Simulation summary

With HSE06 hybrid DFT, we obtain for H$_4$SrTi [No. 166] (at 4 GPa) a lowest ω$_{opt}$(Γ) (< 0 if imaginary) of 135.3 cm⁻¹.